When Bi2GeO5 (C2/c) is calculated with r²SCAN, the electrons per atom (filled shells, Bi 6s) is 1.8, the band centre from the valence band top (filled shells, Bi 6s) is -8.04 eV, the electrons per atom (filled shells, Bi 6p) is 1.3, the band centre from the valence band top (filled shells, Bi 6p) is -3.76 eV, the electrons per atom (filled shells, Ge 4s) is 0.5 and the band centre from the valence band top (filled shells, Ge 4s) is -7.17 eV.